Simulation summary

- a 6-layer stack of WSe2 in AbA BcB CaC BcB AbA BcB stacking, sites lettered from the bottom, anions in capitals: rev-vdW-DF2 with spin-orbit coupling (remark: not checked against measurements) proportion of the conduction-band-edge state localised in layer 5 from the bottom 33 %, proportion of the conduction-band-edge state localised in layer 6 from the bottom 11 %